First-principles data

* TiFeLaSrO6 (F-43m, no. 216): GGA-PBEsol total magnetic moment per atom 0.1 μB/atom
* Co3GeSi2 (Cmmm, no. 65), (010) in-plane biaxial strain of -1%: vdW-DF total magnetic moment per atom 0.2 μB/atom
* CrZrN2 (P-3m1, no. 164): r2SCAN meta-GGA (remark: not the ground state) total magnetic moment per atom 0.6 μB/atom
* Tl2Co2Si2O7 (Ama2): r2SCAN meta-GGA total magnetic moment per atom 0.0 μB/atom
* FeBiLaScO6 (R3, no. 146), (0001) biaxial strain, ε∥ = +2.4%, ε⊥ = 0: GGA-PBEsol total magnetic moment per atom 0.5 μB/atom
* ReTiS2Se2 (P-6m2, no. 187), (0001) in-plane biaxial strain of -1.5%: PBE+D3(BJ) (remark: doubtful) total magnetic moment per atom 0.1 μB/atom
* MnAl (manganese aluminum) (Pm-3m, no. 221): GGA-PBE (remark: not the ground state) total magnetic moment per atom 0.0 μB/atom
* TiNbO4 (I-4m2): GGA-PBE total magnetic moment per atom 0.1 μB/atom
* V2PdAgF11 (P-1, no. 2): PBE+U total magnetic moment per atom 0.3 μB/atom
* MnSeO4 (manganese selenate) (Cmcm, no. 63), FM ordering: GGA-PBEsol total magnetic moment per atom 0.8 μB/atom
* ScCo4Si (P-6m2), +2.4% biaxial strain in the (0001) plane: GGA-PBE total magnetic moment per atom 0.7 μB/atom
* CoCu (P-6m2): GGA-PBE total magnetic moment per atom 0.8 μB/atom
* MnCO3 (manganese carbonate) (R-3c, no. 167), fixed ZnCO3 cell: GGA-PBE total magnetic moment per atom 1.0 μB/atom
* ordered MnSe0.5Te0.5 (P-6m2, no. 187), (11-20) in-plane biaxial strain of +0.5%: DFT-LDA total magnetic moment per atom 0.0 μB/atom
* Nb2WCrN4 (Amm2): optB88-vdW total magnetic moment per atom 0.2 μB/atom
* La2MnAlO6 (P4/mmm), at 16 GPa: GGA-PBEsol total magnetic moment per atom 0.2 μB/atom
* NbFePb2O6 (P4/mmm, no. 123), (100) biaxial strain, ε∥ = +1%, ε⊥ = 0: GGA-PBE total magnetic moment per atom 0.4 μB/atom
* L12 NiFe3, uniaxial [001] strain of +1%, laterally clamped: WC total magnetic moment per atom 1.5 μB/atom
* TiF3, sheet: HSEsol total magnetic moment per atom 0.2 μB/atom
* Mn3IrC (P-4m2), on the lattice of Mn3IrN: r2SCAN meta-GGA total magnetic moment per atom 0.0 μB/atom
* TaCrS4 (Cmmm, no. 65), uniaxial [010] strain of +1.5%, laterally clamped: GGA-PBE total magnetic moment per atom 0.4 μB/atom
* NiPdFe6 (P4/mmm, no. 123), (001) in-plane biaxial strain of -4.5%: r2SCAN meta-GGA total magnetic moment per atom 2.2 μB/atom
* AgCrSSe (R3m): GGA-PBE total magnetic moment per atom 0.8 μB/atom
* TiNi4GeO8 (F-43m, no. 216): HSE06 hybrid DFT (remark: not the ground state) total magnetic moment per atom 0.6 μB/atom
* VMn4O8 (C2/m, no. 12): PBE+U total magnetic moment per atom 1.3 μB/atom
* FeCaNaF6 (P-31c, no. 163): r2SCAN meta-GGA total magnetic moment per atom 0.6 μB/atom
* VOCl (vanadium(III) oxychloride) (Pmmn, no. 59), (001) in-plane biaxial strain of -2.4%: rev-vdW-DF2 total magnetic moment per atom 0.7 μB/atom
* CoCu3 (Pmmm): r2SCAN meta-GGA total magnetic moment per atom 0.5 μB/atom
* In2Fe3 (R-3m, no. 166), (0001) in-plane biaxial strain of +1%: vdW-DF-C09 total magnetic moment per atom 1.2 μB/atom
* CoAgAl2 (P4/mmm), -3% biaxial strain in the (001) plane, other dimensions held: GGA-PBE total magnetic moment per atom 0.1 μB/atom
* VPt3O4F3 (R3, no. 146): PBE+U total magnetic moment per atom 0.0 μB/atom
* CoPdGe (P3m1): PW91 total magnetic moment per atom 0.3 μB/atom